Calculated properties

Calculations on ZnGeO2 (Cmc21) with LDA (remark: doubtful: it includes the strain energy of another functional's geometry) yield a formation energy from the elements of -1.40 eV/atom.

With PBE, we obtain for Li2CuClBr2 (P3m1) a formation energy from the elements of -1.16 eV/atom.